Task: estimate the r2SCAN result for Rb6Au5Cl (C2/m).
Answer: formation enthalpy -0.6 eV per atom

Q: What does r2SCAN give for BaFeRuP$_2$ (I-4m2)?
A: The formation enthalpy is -0.9 eV per atom.

Q: What does r2SCAN give for CsRb$_2$AcF$_6$ (C2/m)?
A: The formation enthalpy is -3.5 eV per atom.

Q: What does r2SCAN give for BaSr$_4$Mg (P4/mmm)?
A: The formation enthalpy is 0.0 eV per atom.

Q: What does r2SCAN give for Au$_2$InGaO$_6$ (C2/c)?
A: The formation enthalpy is -1.0 eV per atom.

Q: What does r2SCAN give for ScTiCo2 (P4/mmm)?
A: The formation enthalpy is -0.4 eV per atom.

Q: What does r²SCAN+rVV10 give for (NH$_4$)$_2$Pd(C$_2$O$_4$)$_2$·2H$_2$O (P2$_1$/c)?
A: The formation enthalpy is -0.9 eV per atom.

Task: estimate the r2SCAN result for Zr$_6$NiSb$_2$ (P-62m).
Answer: formation enthalpy -0.7 eV per atom